Q: What does GGA-PBEsol give for the band of the bend of SiH bonded to three Si (24 modes per cell) on H-terminated Si(110) (one H per surface Si atom) (lateral cell size 1.3 nm²)?
A: The intensity-weighted mean harmonic frequency is 589 cm^-1.

Task: estimate the GGA-PBEsol result for Zn diffusion along the Σ9 (221)[1-10] symmetric tilt grain boundary in fcc Cu (remark: the same calculation in r2SCAN missed its lab check).
Answer: substitutional zinc energy relative to the most stable zinc state there 0.00 eV, relative stability of the Zn_Cu–V_Cu pair (energy above the most stable Zn state there) 0.50 eV and excess energy of interstitial or interstitialcy Zn over the most favorable Zn state there 0.96 eV

Q: What does r2SCAN+rVV10 give for the reaction Si-H + H2S → Si-SH + H2 of one molecule with one Si-H bond in Si$_{44}$N$_{62}$H$_{26}$ model of a-SiN:H with 20% hydrogen content (a single 1.47 Å bond taken as typical, Si under attack has 1 Si–H and 3 Si–N bonds, leaving H is bonded to 1 Si) (remark: this method missed its lab check on reaction energies; the glass is a bond-switching model)?
A: The E(reacted glass) + E(gas-phase by-product) − E(pristine glass) − E(gas-phase reactant) is -0.13 eV.

Q: What does scalar-relativistic MP2 give for a neutral B atom interacting with a neutral S atom in vacuum (lowest-energy state found, zero impact parameter, as a function of c.m. collision energy) (remark: not checked against measurements)?
A: The r$_{min}$ at 1000 eV is 0.2832 angstrom and the r$_{min}$ at 3000 eV is 0.1562 angstrom.

Task: estimate the r2SCAN+rVV10//PBE0-D3(BJ) result for the gas-phase reaction Hdmap → CH3CHCHN(CH3)CH3 + H2O (Hdmap: 1-dimethylamino-2-propanol) (remark: the same calculation in ωB97M-V missed its lab check on main-group barriers).
Answer: ΔH‡(298 K), single step 258.9 kJ/mol

Task: estimate the DFT-LDA result for orthorhombic lanthanum gallium oxide.
Answer: total (electronic + ionic) dielectric constant (at 0 K) 25.9

Task: estimate the DD-PBE0 on HSE06 geometries result for a Ti dopant on a Hf site paired with H at an interstitial site in monoclinic hafnium(IV) oxide (charge 0, spin 1/2, about C1 symmetry, nucleus: Hf with 7 O at 2.06 to 2.25 Å, 3.32 Å from the atom with the most spin).
Answer: Voronoi spin population of the atom 0.003 electrons

Q: What does r²SCAN give for an extra K atom in amorphous Zr2Al2O7 (charge +1, mean over cells' lowest sites) (remark: this method missed its lab check; a learned potential made the glass)?
A: The d$_{NN}$ of K is 2.46 angstrom.

Q: What does rev-vdW-DF2 give for the reaction Cu(dmap)2(g) + 2 Al(C2H5)3(g) → CuAl2(s) + Hdmap(g) + CH3N(CH3)CH2C(CH3)O(g) + 6 C2H4(g) + 3 H2(g) (Hdmap: 1-dimethylamino-2-propanol, dmap: 1-dimethylamino-2-propoxide) (remark: this method missed its lab check, putting depositions too far uphill)?
A: The E$_{elec}$(products) − E$_{elec}$(reactants) is 4.22 eV, the ΔG$_{rxn}$ (200 °C, each gas at 1 bar) is -1.99 eV, the ΔG$_{rxn}$ (300 °C, each gas at 1 bar) is -3.09 eV and the ΔG$_{rxn}$ (400 °C, each gas at 1 bar) is -4.19 eV.

Q: What does r2SCAN ΔSCF give for an O atom (of a hydroxyl; neighbours Ga at 2.08 Å (which has 5 O), Ga at 2.10 Å (5 O), Ga at 2.14 Å (5 O); H at 0.970 Å; 0.97 Å from the defect) at interstitial H (charge +1; as a hydroxyl; nearest metals Ga at 2.5 Å, Ga at 2.5 Å, Zn at 2.5 Å, Zn at 2.5 Å and Ga at 2.6 Å) in amorphous Ga-Zn oxide (Ga:Zn = 5:1) (remark: a learned potential made the glass; includes a lasting rearrangement of the glass; without the cell's charged background, about 0.2 eV higher per unit of positive charge)?
A: The O 1s XPS binding energy shift vs. the mean over O atoms in the defect-free film is 1.57 eV.

Q: What does r2SCAN+rVV10//rev-vdW-DF2 give for SiH$_3$OC(CH$_3$)(CHC(CH$_3$)(O))* → acac* + SiH$_3$* on the Si-terminated CoSi$_2$(111) surface (acac: acetylacetonate) (remark: the same calculation in rev-vdW-DF2 missed its lab check)?
A: The transition-state energy relative to the gas-phase reactant is -0.55 eV.

Task: estimate the r2SCAN+rVV10 result for tetragonal (P42/nmc) Hf0.5Zr0.5O2 with Gd on 3.12% of the cation sites and Ta on 3.12% of the cation sites (stress-free, one quasi-random Hf15Zr15GdTaO64 cell).
Answer: ECN of Gd 7.7, mean Gd bond length 2.323 angstrom, ECN of Hf 6.5, mean Hf bond length 2.139 angstrom, ECN of Zr 6.6 and mean Zr bond length 2.152 angstrom

Task: estimate the r2SCAN + T-matrix and Boltzmann transport result for a P dopant on a B site in cubic boron monoarsenide (F$\bar{4}$3m, no. 216) (defect charge +1, spin moment 1 μ$_B$, phonon-electron scattering not included) (remark: this method missed its lab check on dopants that give free carriers; leaves out scattering by the defect's spin or reorientation; rough, as its electronic state depends on the k-points).
Answer: threshold defect concentration (10% decrease in lattice thermal conductivity κ$_{lat}$, 300 K) 4.7e+17 cm⁻³ and threshold defect concentration (50% decrease in lattice thermal conductivity κ$_{lat}$, 300 K) 4.9e+18 cm⁻³

Q: What does PBE0-D3(BJ)//ωB97X-D3(BJ) give for the gas-phase ion-pair formation e⁻ + TiF2(NMe2) → TiF(NMe2)⁺ + F⁻ + e⁻ (remark: not checked against measurements)?
A: The thermochemical onset at 0 K is 9.71 eV.

Task: estimate the transition-state theory on CCSD(T)//PBE0-D3(BJ) result for the gas-phase reaction IrCp(CO)2 + NH3 → Ir(NH2)(CO)2 + CpH (remark: not checked against measurements; the saddle lies below the separated products; the barrier from the reactants' complex may be much higher).
Answer: log10 of the pseudo-first-order rate constant in s⁻¹ at 100 Pa of co-reactant and 200 °C -11.3, log10 of the pseudo-first-order rate constant in s⁻¹ at 100 Pa of co-reactant and 300 °C -9.0 and log10 of the pseudo-first-order rate constant in s⁻¹ at 100 Pa of co-reactant and 400 °C -7.3

Q: What does r2SCAN+rVV10 give for Y_Hf–V_O pair at the 180° (110) DW in polar o-phase Hf$_{0.5}$Zr$_{0.5}$O$_2$ (Pca2_1) (tetragonal displacement pattern reversed, zero shift between polar layers, layered cation ordering alternating along the c axis, defect pair with q = +1 at (0, 0, 0) and (0.25, -0.25, -0.25) in nonpolar parent coordinates, O site of coordination number 3, areal pair density 1/(74 Å²) on the wall) (remark: not checked against measurements; the defect changes its form as the wall passes; uncorrected for its images' field, which can attract the wall)?
A: The unsigned energy difference of the defect between the two domains is 0.117 eV.

Task: estimate the LC-ωPBE-D3(BJ)/SMD//B3LYP-D4 result for the Ge–H bond-breaking reaction of Ge(SiH$_3$)F$_2$–H, a cluster model for SiGe, with OH⁻(aq) (microsolvated by 3 extra waters, 1 mol/L etchant, associative route, not the most favorable path found) (remark: this method missed its lab check; rough, as a constrained structure stands in for a saddle; ωB97M-V's barriers for Ge and SiGe are far above those from measured etch rates).
Answer: free energy of activation ΔG$_{act}$ (25 °C, max. rise from reactants or any prior minimum) 138.7 kJ/mol

Q: What does rev-vdW-DF2 give for the band of the bend of OH bonded to two Zr (the higher in wavenumber of 2 such; 4 modes per cell) at the reacting site before the step O-H* + MoO2Cl2 → O-MoO2Cl* + HCl on hydroxylated m-ZrO$_2$($\bar{1}$11) surface at a bridging OH coverage of 4.5 nm⁻² (lateral cell size 1.3 nm²) (remark: such values missed their lab check in r2SCAN+rVV10)?
A: The intensity-weighted mean harmonic frequency is 756 cm^-1.

Task: estimate the r2SCAN+rVV10 result for a surface Ir atom (bonded to 9 Ir, and to W of the adsorbate; level with the adsorbate-free surface's top heavy atom; one of 3 alike) beside the adsorbed product of the step W(CO)5* → W(CO)4* + CO* (earlier: W(CO)6 dissociates at its bond to CO) on Ir(111) (clean surface) (surface coverage 0.98 nm⁻²) (remark: the product may have lower forms).
Answer: smallest bond length d(Ir–Ir) 2.68 angstrom, longest Ir–Ir bond length 2.76 angstrom and surface–adsorbate Ir–W bond length 2.65 angstrom

Task: estimate the LAK on r2SCAN geometries result for a Zn atom (neighbours O at 1.98, 2.05, 2.08 and 2.09 Å; H at 1.75 Å; nearest metal Ga at 3.03 Å; 1.75 Å from the defect) at interstitial H (charge -1; as H on metal; nearest metals Zn at 1.8 Å, In at 1.9 Å, Ga at 2.6 Å, Zn at 2.7 Å and Ga at 3.4 Å) in amorphous InGaZnO4 of low density (5.53 g/cm³) (remark: such values missed their lab check; a learned potential made the glass; usually not the lowest form at this charge).
Answer: ⁶⁷Zn NQCC (C_Q) 19.6 MHz and quadrupolar asymmetry parameter η$_Q$ 0.40

Q: What does B2GP-PLYP-D3(BJ)//ωB97X-D3(BJ) give for the gas-phase ion-pair formation e⁻ + MoCl4(OEt) → MoCl4⁻ + OEt⁺ (rearranged) + e⁻ (remark: not checked against measurements)?
A: The thermochemical onset at 0 K is 6.18 eV.

Task: estimate the harmonic transition-state theory on rev-vdW-DF2 result for NH$_3$* + F* → NH$_2$* + HF* on CoAl(110) (Al/Co termination) (remark: this method missed its lab check on barriers).
Answer: log10 of the reverse rate coefficient in s⁻¹ per surface site at 300 °C, for unit coverages of the reacting species 10.3

Task: estimate the GGA-PBEsol result for a 5-atom Ru cluster on TiN(111), with a full layer of NH in the places of the next N (lowest form found, unreacted with the surface) (remark: the same calculation in r2SCAN+rVV10 missed its lab check; a much lower form may have been missed; rests on an intact structure that is metastable against reacting with the surface; an idealized termination).
Answer: binding energy per atom relative to isolated adatoms (positive = bound) 0.36 eV, detachment energy of one atom to an isolated adatom 0.63 eV, ΔE per atom relative to bulk metal 2.96 eV and binding energy per atom relative to free atoms (positive = bound) 4.81 eV

Q: What does r2SCAN-D4/SMD//B3LYP-D4 with no outer waters and a literature proton hydration energy give for the aqueous equilibrium [NbO(OH)3(H2O)2] ⇌ [NbO(OH)4(H2O)]⁻ + H⁺ (remark: the same calculation in ωB97M-V/SMD missed its lab check; the method's mean absolute error on like measurements is 4.0 log units)?
A: The pKa (25 °C) is 7.4.

Task: estimate the PBE0-D3(BJ)//ωB97X-D3(BJ) result for the gas-phase ion-pair formation e⁻ + SiFI2 → SiFI⁺ + I⁻ + e⁻ (remark: not checked against measurements).
Answer: thermochemical onset at 0 K 7.98 eV

Task: estimate the rev-vdW-DF2 result for scission of surface-bound Mo(CH2CHCH2)(CO)2 into surface-bound Mo(CO)2 and CH2CHCH2 on Mo(110) (remark: this method puts whole depositions too far uphill).
Answer: ΔE$_r$ (each adsorbed species calculated separately) -0.18 eV

Q: What does r2SCAN on HSE06 geometries give for a C dopant on a N site paired with a P dopant on a Si site in beta-trisilicon tetranitride (charge -1, spin 1/2, on the N site with 3 Si at a mean 1.74 Å, about Cs symmetry, nucleus: C with 1 P at 1.71 Å and 2 Si at 1.78 Å, part of the defect, 1.71 Å from the atom with the most spin) (remark: this charge is never the stable one; in a test radical the isotropic part was over 25% off the all-electron value)?
A: The ¹³C isotropic hyperfine parameter a$_{iso}$ is -6.23 MHz and the ¹³C anisotropic hyperfine parameter b (A∥ = a + 2b) is 1.85 MHz.

Q: What does PBEsol on HSE06 geometries give for a vacant Mg site in magnesium monoxide (charge +2, spin 2, about D4h symmetry, nucleus: O with 5 Mg at 2.13 to 2.25 Å, with the most spin, mean of 4 alike) (remark: HSE06, which gave the structure, may spread the hole too far; not a gapped ground state in this method)?
A: The isotropic hyperfine interaction with the oxygen-17 nucleus is -6.19 MHz, the anisotropic ¹⁷O hyperfine coupling constant b (A∥ = a + 2b) is -15.4 MHz, the ¹⁷O quadrupole coupling constant is -7.02 MHz and the Voronoi spin population of the atom is 0.512 electrons.

Q: What does RPBE//rev-vdW-DF2 give for the reaction Co(acac)2* + H* → Co(acac)* + Hacac* on Co/Si-terminated CoSi(100) (Hacac: acetylacetone (enol), acac: acetylacetonate) (remark: this method puts whole depositions too far uphill)?
A: The ΔE$_r$ (each adsorbed species calculated separately) is -0.26 eV.

Task: estimate the HSE06 on r2SCAN geometries result for a Ga atom (bonded to 4 O at 1.81 to 1.90 Å) in amorphous Ga2O3 (defect-free, quenched sample 3) (remark: such values missed their lab check; a learned potential made the glass).
Answer: NQCC C_Q for Ga-71 -22.4 MHz

Q: What does r²SCAN give for antisite vanadium on the Al sublattice in vanadium trialuminide (I4/mmm, no. 139) (Al 2b site, D0_22 structure) (remark: it's magnetic in only some functionals)?
A: The relaxation volume in a 256-site supercell is 0.3 Å3, the shortest defect–V distance is 2.68 angstrom and the on-site magnetic moment of the V point defect, component along the net moment of the supercell is 0.86 μB.

Task: estimate the a collision-limit estimate on CCSD(T)//PBE0-D3(BJ) result for the gas-phase reaction GaH2(OMe) → GaH(OMe) + H (remark: not checked against measurements).
Answer: log10 of an upper bound on the high-pressure rate constant in s⁻¹ at 200 °C -20.5, log10 of an upper bound on the high-pressure rate constant in s⁻¹ at 300 °C -14.0 and log10 of an upper bound on the high-pressure rate constant in s⁻¹ at 400 °C -9.5